crystal  symmetry  system  method  remark  result
PtAl2  Fm-3m  randomly placed Al atoms on Pt sites, 5.8 per 100 lattice sites, or 17% of the Pt sites, atoms at rest, averaged over directions  r²SCAN + Kubo-Greenwood on PBEsol geometries  spin-orbit coupling, which is left out, would probably raise it  residual (zero-temperature) resistivity 16.5 μΩ-cm; residual electrical resistivity normalized by defect concentration 2.8 μΩ cm per % of sites
RuO2  P42/mnm  interstitial He, most stable site, He next to 6 O and 2 Ru, He taken from He gas  r²SCAN+rVV10 on rescaled r²SCAN geometries  not checked against measurements; run without spin, though r2SCAN would give the crystal moments  E_sol (no ZPE) 2.11 eV; energy of solution corrected for zero-point vibrations using r2SCAN frequencies 2.22 eV
slab model of the orthorhombic Pca21 Hf₀.₅Zr₀.₅O₂ (101) surface (free-standing, 8 cation layers)  -  polarization along c, alternating Hf and Zr planes, 1×2 supercell, 1 O²⁻ moved from the negative to the positive surface per 74 Å² cell  r²SCAN+rVV10  not checked against measurements  mean M–(μ_2-O) bond distance on the face with negative bound charge 2.03 angstrom; avg. O Bader charge (bound to 2 cations, negative polar face) -1.28 e; mean M–(μ_3-O) bond distance on the face with negative bound charge 2.13 angstrom; avg. O Bader charge (bound to 3 cations, negative polar face) -1.31 e
hydroxylated wurtzite ZnO(0001), with 5.6 bridging OH per nm²  -  reaction O-In(NMe2)2* + H2O → O-In(NMe2)(OH)* + HNMe2 (co-reactant's ligand exchange; following O-H* + In(NMe2)3 → O-In(NMe2)2* + HNMe2; the grafted In is bonded to one O and one OH of the surface), 1.08 nm² cell  transition-state theory on HSE06-D3(BJ)//r²SCAN+rVV10  r2SCAN+rVV10 missed its lab check on barriers; a barrierless path may exist; the polar slab has an unscreened field; the products lie above the transition state; the reference surface relaxed to a lower form  lg(k/s⁻¹), intermediate → TS, at 100 °C 10.8; lg(k/s⁻¹), intermediate → TS, at 200 °C 11.3; lg(k/s⁻¹), intermediate → TS, at 300 °C 11.6; lg(k/s⁻¹), intermediate → TS, at 400 °C 11.9
w-aluminum nitride  -  Li substitutional on Al complexed with a Mg substitutional on Al, charge -1, spin 1, about Cs symmetry, nucleus: N with 2 Al at 1.85 Å, 1 Mg at 2.02 Å and 1 Li at 2.15 Å, with the most spin  r²SCAN on HSE06 geometries  -  C_Q(¹⁴N) 5.53 MHz; site spin magnetisation (Voronoi-cell integration) 0.726 electrons
amorphous indium zinc oxide with an atomic In:Zn ratio of 1:2  -  In atom (bonded to 6 O at 2.05 to 2.48 Å), quenched sample no. 7, free of defects  HSE06 on r²SCAN geometries  such values missed their lab check, which had only other elements; a learned potential made the glass  indium-115 quadrupolar coupling C_Q -292 MHz
interstitial Na in amorphous Ta₃₉Al₁₄N₄₇  -  inserted into the largest voids, then relaxed, average over sites  r²SCAN  a learned potential made the glass  Bader effective charge of Na at its stable site, positive for electron loss 0.81 e; volume assigned to sodium at rest by Bader partitioning of the charge density 6.8 Å^3; magnetic moment of Na at rest 0 Bohr magnetons; equilibrium distance between Na and the closest atom 2.25 angstrom
OH-terminated anatase TiO₂(001) with 4.7 terminal OH groups per nm²  -  reaction O-H* + O-Ti(OMe)3* → (O)2Ti(OMe)2* + MeOH (later ligand exchange; following O-H* + Ti(OMe)4 → O-Ti(OMe)3* + MeOH; the grafted Ti is bonded to one O and one OH of the surface), lateral cell area of 1.28 nm²  transition-state theory on HSE06-D3(BJ)//r²SCAN+rVV10  r2SCAN+rVV10 missed its lab check on barriers; may be largely strain; the products lie above the transition state  log10(k/s⁻¹) at 100 °C 1.2; log10(k/s⁻¹) at 200 °C 3.4; log10(k/s⁻¹) at 300 °C 4.9; log10(k/s⁻¹) at 400 °C 5.9
amorphous InGaZnO₄ slab bearing 6.9 OH per square nanometer of surface  -  band of the Zr-O stretch of O bonded to two Zn and Zr (mixed with the symmetric Zn-O stretch of O bonded to two Zn and Zr; one mode per cell) at the reacting site after the step O-ZrCl3* + H2O → O-ZrCl2(OH)* + HCl (earlier: ZrCl4 binds at O-H and loses Cl as HCl), A_cell = 1.2 nm²  r²SCAN+rVV10  one small patch, and a learned potential made the glass; other bonds also changed, which the equation doesn't show; the product may have lower forms  average length of the stretching bonds 1.949 angstrom; bond-parallel Cartesian force constant k_∥ between the two bonded atoms 16.9 eV/Å²; relative weight of the specified vibration in the band 62 %
amorphous phase of In-Ga-Zn-O with 3:1:2 cation stoichiometry  -  H atom (of a hydroxyl; nearest O at 0.968 and 2.30 Å; its O has Zn at 1.89 Å (which has 4 O), Zn at 1.97 Å (5 O)) at interstitial H (charge -1; as a hydroxyl; nearest metals Zn at 2.4 Å, Zn at 2.5 Å, Ga at 2.9 Å, Ga at 3.2 Å and In at 3.3 Å)  LAK on r²SCAN geometries  such values missed their lab check, which had only other elements; a learned potential made the glass; it may ionize in a larger cell; metals trap two of the electrons, and in HSE06 such forms are almost never as stable as charge +1; includes a lasting rearrangement of the glass  nuclear quadrupole coupling constant C_Q of ²H 0.294 MHz; EFG tensor asymmetry 0.06
the reaction AlH2I* → AlHI* + H* on Al/Cu-terminated η2-CuAl(001) (axes b < c < a)  -  -  rev-vdW-DF2  a lower path, on which other bonds change too, may exist; the barrier may be too low, as DFT didn't follow the whole path  r(Al···H) of the scissile bond in the transition structure 2.66 angstrom; modulus of the imaginary harmonic frequency of the transition structure on a rigid slab 166 cm^-1; Bader charge on the adsorbate in the transition state (net) -0.95 e; ΔZPE‡ (forward) -0.08 eV
hydroxylated monoclinic HfO₂(1̄11) with terminal and bridging OH densities of 2.3 and 2.3 nm⁻² respectively  -  band of the Si-O stretch of O bonded to Hf and Si (one mode per cell) at the reacting site after the step O-H* + SiH3(NSi2H6) → O-SiH3* + disilazane, A_cell = 1.3 nm²  PBEsol  not checked against measurements; the product may have lower forms  integrated IR absorption intensity per cell, polarised along the surface normal 7.0 km/mol
Rh(hfac)(CO)2 adsorbed on Rh(111) precovered with 7.6 H per nm²  -  1.57 nm² cell, hfac: hexafluoroacetylacetonate  rev-vdW-DF2  -  total net Bader charge summed over the adsorbate atoms -0.86 e; ΔΦ (after minus before adsorption) 0.40 eV; top harmonic vibrational frequency of the adsorbed species 3060 cm^-1
elementary step acac* + H₂O₂* -> Hacac* + OOH* on the Ni(111) surface  -  Hacac: acetylacetone (enol), acac: acetylacetonate  RPBE//rev-vdW-DF2  only an estimate, as no saddle converged; a reactant or product has no intact minimum  E_a relative to separately adsorbed reactants 0.57 eV
amorphous phase of In-Ga-Zn-O with 1:4:1 cation stoichiometry  -  Ga atom (bonded to 5 O; 3.35 Å from the defect) at interstitial H (charge -1; as H on metal; nearest metals Ga at 1.7 Å, Zn at 1.8 Å, Ga at 2.8 Å, Ga at 3.0 Å and Ga at 3.1 Å)  LAK on r²SCAN geometries  such values missed their lab check; a learned potential made the glass; usually not the lowest form at this charge  ⁷¹Ga NMR quadrupolar coupling parameter C_Q 17.5 MHz
O/TiN(111) (1 ML in bulk-continuation N sites, 1/3 of the O present as OH)  -  C atom (in C12H35HfN4; bonded to 2 H, N and C; one of 4 alike) of reacted Hf(NEtMe)4 (turned into C12H35HfN4 (with H3 from the slab, on O)), adsorption density 0.62 nm⁻²  r²SCAN ΔSCF on r²SCAN+rVV10 geometries  not checked against measurements; an idealized termination; other products may be lower; the hole is probably overscreened in this small cell  core-level C 1s binding-energy shift (relative to C bonded to 2 H, N and C in gaseous Hf(NEtMe)4, after adding the adsorbate-free surface's work function) 0.00 eV; final-state (screening) part of the C 1s shift (relative to C bonded to 2 H, N and C in gaseous Hf(NEtMe)4, after adding the adsorbate-free surface's work function) -1.49 eV
amorphous phase of In-Ga-Zn-O with 3:1:1 cation stoichiometry  -  O atom (bonded to 2 In and 1 Ga; 2.68 Å from the defect) at interstitial H (charge -1; as H on metal; nearest metals Zn at 1.6 Å, In at 2.0 Å, In at 2.7 Å, Ga at 3.1 Å and In at 3.4 Å)  LAK on r²SCAN geometries  such values missed their lab check; a learned potential made the glass; usually not the lowest form at this charge  nuclear quadrupole coupling constant C_Q of ¹⁷O 2.85 MHz
adatom of oxygen on the (101̄1)-oriented ruthenium surface  -  3 O adatoms per cell (4.5 nm⁻²), the most weakly bound one in its preferred site while the rest remain adsorbed  rev-vdW-DF2  -  h_O above the clean-surface top atomic plane 1.16 angstrom; shortest d(O–Ru) 2.00 angstrom; nearest-neighbor O–O distance between this atom and the rest of the layer 4.14 angstrom; net charge on oxygen (Bader partitioning) -0.80 e
amorphous Ga2O3  -  one Kr atom, at one cell's bottleneck, in a ring of 6 Ga and 6 O atoms, centred 1.23 Å from the nearest atom of the undisturbed glass, closest contact Kr to O 2.53 Å, at the transition state  r²SCAN+rVV10  a learned potential made the glass; bonds of the glass change; a lower path may be missing  atoms-in-molecules (AIM) charge on krypton 0.02 e; maximum atomic displacement of the glass 1.54 angstrom; distortion energy of the glass matrix 4.28 eV; residual strain energy after gas removal 0.04 eV
additional C atom in a-TiN  -  in one cell, at the highest saddle of the easiest endless path, with nearby atoms N 1.44, Ti 2.00, Ti 2.08, Ti 2.24, Ti 2.26, Ti 2.35 Å away  r²SCAN  a learned potential made the glass; no mode is imaginary here, as the unstable one also moves the host  wavenumber of the lowest of three localised carbon modes in a rigid host 407 cm^-1; C local vibrational mode (LVM) frequency (middle of three, fixed host) 576 cm^-1; C vibrational frequency (frozen host, highest of three modes) 795 cm^-1
W_Al at the NiAl(110)/α-quartz SiO₂(0001) coincidence interface with O-terminated SiO₂  -  Al-site substitutional solute 1.2 Å off the interface plane, 1 solute per 1.74 nm², 15:8 surface-cell ratio, 30° in-plane rotation, SiO₂ under 2.9% and 0.8% strain  r²SCAN  not checked against measurements; an idealized interface, with no sites tried inside the SiO2; the partner has distorted  segregation energy from substitutional solution in the NiAl bulk (negative when the solute is bound) -0.45 eV
a Mo vacancy near the interface of amorphous HfO2 on monolayer MoS2  -  3.1 Å into the monolayer MoS2 from interface 2, at a site bonded to 6 S  TASK  one site in one model; not converged with the cell's size; a broken-symmetry spin state; the same calculation in HSE06 missed its lab check  defect level (+4/+3) above the valence band edge of monolayer MoS₂ 0.33 eV; defect level (+3/+2) above the valence band edge of monolayer MoS₂ 0.46 eV
clean Mo(110)  -  band of the wag of CH2 bonded to C and S (mixed with the rock of CH3 bonded to C; one mode per cell) at the reacting site after the step EtSH → SEt* + H* (EtSH dissociates at a bond to H), A_cell = 1.1 nm²  PBEsol  not checked against measurements; the product may have lower forms  integrated IR absorption intensity per cell, polarised along the surface normal 7.0 km/mol
pristine (100) facet of MgO  -  one impact of a neutral 25 eV Ar atom, normal-incidence trajectory aimed 0.1 Å off the highest atom (O), 0.09 Å from O at the top and 0.10 Å from Mg at depth 2.1 Å below the top, slab at 0 K, at the moment the force on the projectile is greatest  r²SCAN  not checked against measurements; one trajectory, not a mean  system potential energy measured from that of the unperturbed target and the free projectile 9.18 eV